First-principles data

With r2SCAN meta-GGA, we obtain for GaLaOS2 (Pca2_1) an ε(0) of 14.5.
Calculations on Ca4EuO10B3 (Cm) with r2SCAN and HSE06 yield an ε(0) of 10.5.
With r2SCAN meta-GGA, we obtain for Mg2SbO6As (Cmcm) an ε(0) of 13.7.
With r2SCAN meta-GGA, we obtain for NaCs2AsO4 (P2_1/m) an ε(0) of 8.0.
Calculations on Sc2(TeO3)3 (P21/c) with r2SCAN meta-GGA yield an ε(0) of 13.4.
With r2SCAN and r2SCAN+rVV10, we obtain for PdSiTe3 (C2/m) an ε(0) of 12.0.
With r2SCAN+U and HSE06, we obtain for GaFeMnO4 (Imma) an ε(0) of 13.3.
With r2SCAN meta-GGA, we obtain for GaP3O9 (P2_1/c) an ε(0) of 4.6.
In experiments on CaCO3 (phase not stated), the static permittivity is 8.31 (298 K, component 33, at 94 GHz). Calculations on CaCO3 (P-1) with r2SCAN meta-GGA yield an ε(0) of 7.7.
Experiment gives Sr4Ta2O9 (phase not stated) a static permittivity of 38 (ceramic, microwave frequency). With r2SCAN meta-GGA, we obtain for Sr4Ta2O9 (P63/m) an ε(0) of 18.4.
Calculations on Lu2(CN2)3 (R32) with r2SCAN meta-GGA yield an ε(0) of 8.6.
With r2SCAN+U and HSE06, we obtain for Zn2CrV3O8 (R-3) an ε(0) of 11.2.
Calculations on rutile-type NiF2 with PBEsol+U yield an ε(0) of 5.2.
With PBEsol+U, we obtain for EuLi2SiO4 (P3_121) an ε(0) of 9.0.
Calculations on C9H11MnN9O2 (C2/c) with r2SCAN+rVV10 and HSE06 yield an ε(0) of 4.2.
With r2SCAN+U and HSE06, we obtain for bonshtedtite (Na3FeCO7P) an ε(0) of 7.0.
With r2SCAN and r2SCAN+rVV10, we obtain for Sn2SeS3 (P-1) an ε(0) of 13.2.
With r2SCAN+U and HSE06, we obtain for Hf2MnBa3O9 (P-3m1) an ε(0) of 28.3.
Calculations on NiCu2O4 (I4_1/a) with r2SCAN+U and HSE06 yield an ε(0) of 12.4.
With r2SCAN and HSE06, we obtain for double perovskite TaHoEu2O6 an ε(0) of 23.9.
Calculations on Rb4B9S9 (P-1) with r2SCAN meta-GGA yield an ε(0) of 6.9.
With r2SCAN+U and HSE06, we obtain for Ca4MnF10 (R-3m) an ε(0) of 8.7.
Calculations on RhKCs2F6 (Fm-3m) with r2SCAN meta-GGA yield an ε(0) of 6.2.
Calculations on Mn5MgO7F (R3m) with r2SCAN+U and HSE06 yield an ε(0) of 10.7.
With r2SCAN meta-GGA, we obtain for CaBa2B6O12 (R-3c) an ε(0) of 7.0.
Calculations on CrBiAsO6 (C2) with r2SCAN+U and HSE06 yield an ε(0) of 33.3.
Calculations on layered RhLiO2 with r2SCAN meta-GGA yield an ε(0) of 21.3.
Calculations on HfAg2BaSe4 (I222) with r2SCAN and r2SCAN+rVV10 yield an ε(0) of 13.0.
With r2SCAN meta-GGA, we obtain for SnScO2F (P4mm) an ε(0) of 27.0.
Calculations on La2BaO4 (Fd-3m) with r2SCAN meta-GGA yield an ε(0) of 18.3.
Calculations on SnBeCu2Te4 (I-4) with r2SCAN and r2SCAN+rVV10 yield an ε(0) of 14.7.
With r2SCAN and r2SCAN+rVV10, we obtain for tetragonal CsPb2Cl5 (I4/mcm) an ε(0) of 24.6.